Simulation summary

Task: estimate the HSE06-D3(BJ)//r²SCAN+rVV10 with a ωB97M-V cluster correction result for the etch step (*Si)2SiCl2 + HCl(g) → (*Si)SiCl3 + *SiH (HCl breaking the Si-Si back bond; once the site has reacted with 1 Cl2) on dimer-reconstructed Si(100)-(2×1) surface with each dimer atom capped by one Cl (periodic surface cell, 1.18 nm² in area) (remark: not checked against measurements; includes the strain of a crowded layer).
Answer: E_ads of the reactant prior to reaction (more negative = stronger binding) -0.17 eV and reaction energy from the separated reactants to the product -1.25 eV